{"formula": "TaNbMo2", "sg": "Cmm2", "case": "(100) surface, 9.5 Å film", "xc": "r²SCAN", "density of states within about 0.2 eV of the Fermi energy [states/eV per atom]": 1.005}
{"formula": "Co3Ni5Cu2", "sg": "P3m1", "case": "Al substituting for Ni (site 5 of 5), 6.67% Al", "xc": "DFT-LDA", "density of states within about 0.4 eV of the Fermi energy [states/eV per atom]": 1.162, "degree of spin polarisation around EF [%]": -57.83, "net spin magnetisation per cell [μ_B]": 21.6, "maximum atom-resolved spin moment [μ_B]": 1.638}
{"formula": "Sr2Ir2Si(0 1 0) surface", "sg": "C2/c, No. 15", "case": "film 9.2 angstroms in thickness", "xc": "v2-sregTM", "theoretical VBM–CBM gap [eV]": 0.00}
{"formula": "K2AuAgO4", "sg": "Amm2, No. 38", "xc": "HSE", "theoretical widest band gap in the vicinity of the Fermi level [eV]": 2.376, "theoretical highest occupied to lowest unoccupied eigenvalue gap [eV]": 2.376}
{"formula": "Ta8VMo", "sg": "Cm", "xc": "MACE-MPA-0 (machine-learned potential)", "shear sound speed (polycrystalline) [km/s]": 1.767, "elastic Debye temperature θD [K]": 229.2}
{"formula": "MnGaGe", "sg": "P4/nmm, No. 129", "case": "substitutional Ni impurity at the Ga site, 1/8 substitution", "xc": "GGA-PBEsol", "remark": "doubtful", "net spin magnetisation per cell [μ_B]": 14.73}
{"formula": "IrZn8", "case": "film, in (100) orientation,, ≈8-Å-thick layer, film plane {110} in the underlying cubic frame, outermost Zn exchanged for Hg", "xc": "GGA-PBEsol", "theoretical VBM–CBM gap [eV]": 0.00}
{"formula": "Ba2AgIn2(0 1 0) surface", "sg": "C2/m, No. 12", "case": "film 10.4 angstroms in thickness", "xc": "HISS", "remark": "doubtful: it includes the strain energy of another functional's geometry", "surface formation energy [J m⁻²]": 0.60}
{"formula": "ordered Ti2Ge0.5Si0.5(1 0 1) surface", "sg": "P4/mcc, No. 124", "case": "film 5.8 angstroms in thickness", "xc": "DFT-LDA", "remark": "doubtful: it includes the strain energy of another functional's geometry", "surface formation energy [J m⁻²]": 2.34}
{"formula": "enargite-type Cu3SbS4", "case": "substitutional Cr impurity at the Cu site (site 1 of 2), 1/12 substitution", "xc": "GGA-PBEsol", "density of states within about 0.4 eV of the Fermi energy [states/eV per atom]": 0.419}
{"formula": "L12 PtNi3", "sg": "Pm-3m", "case": "(311) surface, 5.4 Å film", "xc": "MEAM (force field)", "surface formation energy [J m⁻²]": 2.04}
{"formula": "ordered In0.6Ga0.4P(1 0 0) surface", "sg": "I-4m2, No. 119", "case": "film 4.0 angstroms in thickness", "xc": "HSE", "avg. NN distance rNN [Å]": 2.389, "z_max − z_min of the slab's atomic positions [Å]": 2.741, "shortest interatomic contact [Å]": 2.281}